{"formula": "Sc₃Li₄", "sg": "I4/mmm, tetragonal", "xc": "HSE03", "V/N [A^3/atom]": 21.5}